DFT results

PBEsol at r2SCAN's lattice run on β-Si3N4 (space group P63/m), P on Si's site, charge +1, Cs symmetry finished: average P–N bond length over 4 bonds to the defect P = 1.662 Å